ordered AlP0.2As0.6Sb0.2 (space group C2), C2 site ordering, fraction of unlike pairs = 50% / HSE06 hybrid DFT / formation enthalpy -0.55 eV atom⁻¹
Ni1 Si4 Ti1 (space group F222), using the TiNiGe4 cell parameters / HSE06 hybrid DFT / calculated Eg 0.00 eV
Br6 Pd1 S2 (space group P-1) / SCAN+rVV10 / calculated lowest direct bandgap 1.438 eV
F7 Pb1 Sb1 (space group P-1) / rVV10 (remark: doubtful) / orientationally averaged effective hole mass (harmonic average) 3.265 m0
Au5NiBi (space group P4/mmm) / r2SCAN meta-GGA / bulk modulus 114 GPa
Mg2 N4 P1 Ti1 (space group Fmm2) / r2SCAN meta-GGA / calculated Eg 0.69 eV
HgMg2Zn2SeTe4 (space group Cm), +1% biaxial strain in the (010) plane / PET-OMAD-S (machine-learned potential) / strain energy per atom 1.366 meV atom⁻¹ / half-trace of the in-plane stress tensor (compression negative) 0.724 GPa
Ru7Si2O12 (space group C2/c), on the lattice of Fe7Si2O12 / DFT (PBEsol) / magnetization M 0.02 μ_B/atom